{"formula": "La2Pd4InGa", "sg": "P-3m1", "case": "(10-10) surface, ending in half a plane of InGa over LaPd2", "xc": "r²SCAN", "work function [eV]": 3.70}
{"formula": "La5Si2Bi2", "sg": "Cmce", "case": "(100) facet, terminated by Bi over 2 La", "xc": "r²SCAN+rVV10", "work function [eV]": 4.09}